{"formula": "Sr2CaWN4", "sg": "Pmn21", "case": "substitutional Nb impurity at the W site (Nb_W), 1 of 4 replaced", "xc": "PBEsol", "remark": "doubtful", "substitution energy E_sub [eV]": 1.11}
{"formula": "CsCdBiBr6", "sg": "P312", "case": "substitutional Al impurity at the Cd site (Al_Cd), 1 of 6 replaced", "xc": "AM05", "theoretical maximum bandgap in the neighbourhood of the Fermi energy [eV]": 2.908, "theoretical electronic gap between occupied and empty levels [eV]": 0.000}
{"formula": "(0001)-oriented Fe3As surface", "sg": "P63/mmc", "case": "t_film = 6.3 Å", "xc": "LDA+SOC", "density of electronic states g(E) within roughly 0.2 eV on either side of the Fermi level [states/eV per atom]": 1.036, "maximum site-projected spin moment [μB]": 2.386, "highest atom-resolved orbital moment mL in absolute value [μB]": 0.079}
{"formula": "Nb2BAs", "sg": "P63/mmc", "case": "(11-20) surface, 8.4 Å film", "xc": "PBEsol", "surface energy [J m⁻²]": 2.92}
{"formula": "M'-YTaO4", "sg": "P2/c", "case": "Sn substituting for Ta, 1 in 4", "xc": "GAM", "remark": "doubtful: it includes the strain energy of another functional's geometry", "substitution energy E_sub [eV]": 5.72}
{"formula": "PdZn8", "sg": "I4/mmm", "case": "Ag substituting for Zn (next to 2 Pd and 10 Zn), 1 in 24", "xc": "WC", "density of electronic states g(E) within roughly 0.4 eV on either side of the Fermi level [states/eV per atom]": 0.239}
{"formula": "MgPd6Ag5", "sg": "Cmmm", "xc": "r2SCAN+D3(BJ)-ATM", "enthalpy of formation [eV per atom]": -0.19}
{"formula": "(101)-oriented La2Y4Sn3O2 surface", "sg": "I4/mmm", "case": "t_film = 4.6 Å", "xc": "vdW-DF2", "density of electronic states g(E) within roughly 0.2 eV on either side of the Fermi level [states/eV per atom]": 0.818}
{"formula": "CrHfCN", "sg": "Cm", "case": "substitutional Mn impurity at the Cr site (Mn_Cr), 1 of 8 replaced", "xc": "r²SCAN", "a [Å]": 5.446, "cell length b [Å]": 3.154, "cell length c [Å]": 5.294, "average distance from the dopant site to its 6 nearest neighbors [Å]": 2.169, "ΔV/V (per-atom volumes) [%]": 0.041}
{"formula": "V2CSn MAX phase", "xc": "HSE06", "density of electronic states g(E) within roughly 0.2 eV on either side of the Fermi level [states/eV per atom]": 0.437}
{"formula": "HfV2Ga4", "sg": "I4/mmm", "xc": "r2SCAN+D3(BJ)-ATM", "density of electronic states g(E) within roughly 0.4 eV on either side of the Fermi level [states/eV per atom]": 0.425}
{"formula": "Mg3Ga", "sg": "P-6m2", "case": "neutral H interstitial, 48-atom cell", "xc": "PBEsol", "maximum host-atom displacement [Å]": 0.053}
{"formula": "(10-11)-oriented La2Pd6Sn surface", "sg": "P-3m1", "case": "t_film = 3.9 Å", "xc": "mBEEF", "workfunction [eV]": 3.15}
{"formula": "(11-20)-oriented HgSbP surface", "sg": "P3m1", "case": "t_film = 9.6 Å", "xc": "PBEsol+D3", "remark": "doubtful: it includes the strain energy of another functional's geometry", "surface energy [J m⁻²]": 0.83}
{"formula": "Mn6CoPt", "sg": "P4/mmm", "xc": "PBEsol", "remark": "doubtful", "a [Å]": 3.578, "cell length c [Å]": 7.090}
{"formula": "Ba2IrZnO6", "sg": "Fm-3m", "case": "substitutional S impurity at the O site (S_O), S doping level: 16.7%", "xc": "HISS", "remark": "not the ground state", "theoretical maximum bandgap in the neighbourhood of the Fermi energy [eV]": 1.756, "theoretical electronic gap between occupied and empty levels [eV]": 1.756, "total magnetization of the cell [μB]": 3, "maximum site-projected spin moment [μB]": 1.262}